* the reaction Al(N(CH3)2)2Br* → Al(N(CH3)2)Br* + N(CH3)2* on Al-terminated γ-TiAl(110): r2SCAN+rVV10//rev-vdW-DF2 (remark: this method puts whole depositions too far uphill; the slab's lower magnetic state isn't used) reaction energy with each species adsorbed separately 0.15 eV
* dissociation of MoO(HCl)NCl3* into MoONCl3* and HCl* on Mo/N-terminated β-Mo2N(001): rev-vdW-DF2 (remark: this method puts whole depositions too far uphill) reaction energy with each species adsorbed separately -0.14 eV
* Ru(PF3)5* → Ru(PF3)4* + PF3* on Ru(0001) precovered with 7.5 O atoms/nm², slab cell with a surface area of 1.59 nm²: optB88-vdW//rev-vdW-DF2 (remark: this method puts whole depositions too far uphill; an adsorbed state may be short-lived) reaction energy with each species adsorbed separately -1.07 eV
* Al(CH3CH(CH2)CH3)2* → Al(CH3CH(CH2)CH3)* + CH3CH(CH2)CH3* on the Al/Sc-terminated Al3Sc(111) surface: optB88-vdW//rev-vdW-DF2 (remark: this method puts whole depositions too far uphill) reaction energy with each species adsorbed separately 0.16 eV